r2SCAN predicts that a substitutional Al impurity at the In site (Al_{In}) in bixbyite In2O3 (S6-symmetric defect with net charge 0) has an average Al–O bond length over 6 bonds to the defect Al of 1.983 Å and a net spin magnetic moment of 0 Bohr magnetons.